DFT results

Formula, Case, Theory, Remark, Thermodynamic transition level ε(+3/+2) referenced to the valence band maximum of monoclinic HfO2 [eV]
an O vacancy with added H near the interface of monoclinic HfO2(001) on amorphous SiO2, 2.5 Å into the monoclinic HfO2 from interface 1, HISS, one site in one model; a metastable level in HSE06; the passivant doesn't stay bonded at the defect; its depth differs with its charge; the same calculation in HSE06 missed its lab check, 3.84